Q: What does r2SCAN give for an In atom (bonded to 5 O; 3.93 Å from the defect) at an O vacancy holding two H (charge 0; as two H on metals; the missing O was bonded to 3 In and 1 Zn; nearest metals In at 1.9 Å, In at 2.5 Å, In at 2.5 Å, Zn at 2.6 Å and In at 3.6 Å) in amorphous In-Ga-Zn oxide (In:Ga:Zn = 5:1:3) (remark: such values missed their lab check, which had only other elements; a learned potential made the glass)?
A: The indium-115 quadrupolar coupling C_Q is 161 MHz and the η<sub>Q</sub> is 0.64.

Q: What does r2SCAN+rVV10//rev-vdW-DF2 give for SiFI3 on tetragonal MoSi2(112) with Si termination (remark: the same calculation in rev-vdW-DF2 missed its lab check on binding energies; an adsorbate has partly split)?
A: The Gibbs free energy change on adsorption (harmonic) at 200 °C and 10 Pa is -0.50 eV, the Gibbs free energy change on adsorption (harmonic) at 300 °C and 10 Pa is -0.25 eV and the Gibbs free energy change on adsorption (harmonic) at 400 °C and 10 Pa is 0.00 eV.

Q: What does harmonic transition-state theory on RPBE//rev-vdW-DF2 give for the reaction BO* → B* + O* on Mo(321)?
A: The log10 of the forward rate constant in s⁻¹ at 200 °C is 4.1, the log10 of the forward rate constant in s⁻¹ at 300 °C is 5.6, the log10 of the forward rate constant in s⁻¹ at 400 °C is 6.7 and the log10 k<sub>b</sub> (s⁻¹ per site, unit coverages) at 300 °C is 6.7.

Q: What does rev-vdW-DF2//r2SCAN+rVV10 give for the ligand transfer F* + BBr3 → Br* + BFBr2, which hands Br to a top Al atom (originally bonded to 5 F) on α-AlF<sub>3</sub>(01-12) at the pentacoordinated surface site (1.92 nm² cell) (remark: r2SCAN+rVV10 missed its lab check on barriers; a lower path may exist; the ligand ends on another atom)?
A: The maximum energy climb along the path through desorption, from any state to a later one is 0.78 eV.

Task: estimate the TASK result for HfRh<sub>3</sub> (space group Pm-3m) (remark: not checked against measurements).
Answer: Fermi surface area (both spin channels included) 42.2 Å⁻², mean Fermi velocity v<sub>F</sub> 5.91 ×10⁵ m/s and g(E<sub>F</sub>), electronic density of states per atom at the Fermi level 0.794 states/(eV atom)

Q: What does r2SCAN on r2SCAN+rVV10 geometries give for an N atom (in C10H31N5Ta; bonded to 2 C and Ta; one of 3 alike) of reacted Ta(NMe2)5 (turned into C10H31N5Ta (with H from the slab, on Ga and O)) on non-crystalline InGaZnO<sub>4</sub> carrying 6.9 OH per nm² of surface (coverage 0.86 per nm²) (remark: one small patch, and a learned potential made the glass; the surface is metastable, as it has a lower form; other products may be lower)?
A: The ground-state partial charge on N from Bader analysis is -1.27 e, the QTAIM charge of N in the presence of the core hole, including the hole's charge is -1.19 e, the Bader electrons gained by the adsorbate upon core-hole creation (overestimates the charge transfer) is 0.16 and the peak-to-peak variation of the initial-state nitrogen 1s shift among like atoms is 0.19 eV.

Q: What does scalar-relativistic PBE0 give for the scandium–molybdenum neutral-atom pair in isolation (lowest electronic state found, classical scattering by the repulsive part of the potential, by centre-of-mass energy) (remark: not checked against measurements)?
A: The momentum-transport cross section for collisions at 100 eV is 3.79 Å², the momentum-transport cross section for collisions at 300 eV is 2.40 Å², the momentum-transport cross section for collisions at 1000 eV is 1.31 Å² and the momentum-transport cross section for collisions at 3000 eV is 0.652 Å².

Q: What does HSE06 ΔSCF on r2SCAN geometries give for Ge on Si's site next to P on Si's site in β-Si3N4 (space group P63/m) (charge -1, atom: P with 3 N at 1.73 to 1.77 Å, part of the defect) (remark: such values missed their lab check, which had only other elements)?
A: The P 2p BE shift referenced to the phosphorus-on-silicon defect with charge +1 is -3.45 eV.

Task: estimate the TASK result for a Ge dangling bond (backed by two Ge and one O) near the interface of Al2O3 on Ge(001) (0.8 Å into the Ge from interface 1, the upper (001) face of Ge against Al2O3) (remark: one site in one model; shallow levels aren't counted).
Answer: single stable charge state over the full range of E<sub>F</sub> in the Ge gap -1 e

Task: estimate the ωB97X-D3(BJ) result for gaseous Ga(acac)3 (name: tris(acetylacetonato)gallium).
Answer: ZPE 9.303 eV

Task: estimate the HSE06 result for V<sub>Zn</sub>-N<sub>O</sub> in wurtzite ZnO (space group P6<sub>3</sub>mc) (charge 0, spin 1/2, about C1 symmetry, nucleus: O with 4 Zn at 1.92 to 1.99 Å, 2.79 Å from the atom with the most spin) (remark: this charge is never the stable one).
Answer: ¹⁷O HFC principal value A<sub>ii</sub> (lowest in magnitude) 2.45 MHz, ¹⁷O A-tensor eigenvalue of intermediate magnitude 2.73 MHz, oxygen-17 hyperfine interaction tensor eigenvalue farthest from zero -5.40 MHz and core-polarization contribution to the ¹⁷O isotropic hyperfine coupling constant 1.96 MHz

Q: What does rev-vdW-DF2 give for the dissociation step *Ir(CH<sub>2</sub>CHCH<sub>2</sub>)<sub>2</sub>(CH<sub>2</sub>CHCH) → *Ir(CH<sub>2</sub>CHCH<sub>2</sub>)<sub>2</sub> + *CH<sub>2</sub>CHCH on the (110) facet of IrAl terminated by both Al and Ir?
A: The Ir–C distance in the transition state, breaking bond is 2.82 Å, the transition-state imaginary-mode wavenumber with immobile slab atoms, sign dropped is 79 cm-1, the net Bader charge of the adsorbate at the transition state is -1.50 e and the zero-point energy correction to the forward activation energy is -0.05 eV.